a-SiO2 (4.1 OH/nm²), 1,3-diisopropylimidazol-2-ylidene adsorbed, in-plane cell area 1.45 nm² by transition-state theory on r²SCAN+rVV10 (remark: not checked against measurements; one patch of a glass that a learned potential made; the slab has a lower form) -> Arrhenius Ea for molecular desorption at 250 °C 1.50 eV, log10 of the prefactor of molecular desorption in s⁻¹ at 250 °C 18.3, log10 k_des (k_des in s⁻¹) for desorption of the intact molecule at 150 °C 0.4, log10 k_des (k_des in s⁻¹) for desorption of the intact molecule at 250 °C 3.9, log10 k_des (k_des in s⁻¹) for desorption of the intact molecule at 350 °C 6.2, log10 k_des (k_des in s⁻¹) for desorption of the intact molecule at 450 °C 7.8